GaAlAsSb (Pmm2), (010) surface, 10.5 Å film / DFT-r2SCAN / surface energy 0.66 J/m2